crystal, system, functional, remark, result
anatase (titanium dioxide), "N_O center, spin state with total moment 1 μB for defect charge +2 and 0 μB for defect charge +1, metastable form of the defect at charge +1", DD-r2SCAN, one charge is never the lowest (negative U); it has rearranged away from the named sites; a lower electronic state was found; one vibration describes it poorly; the host also self-traps holes; such values missed their lab check, PL band width W(0 K) for hole capture by the +1 state 0.53 eV
beta-silicon nitride, "(Ti_Si–V_N) defect complex, 3-fold Si-coordinated N site, mean distance 1.73 Å, total magnetic moment 0 μB for q = -1 and 1 μB for q = -2, metastable configuration for q = -2", HSE06, such values missed their lab check, "PL FWHM (0 K, electron capture, initial charge -1) 0.54 eV; PL band width W(0 K) for hole capture by the -2 state 0.54 eV"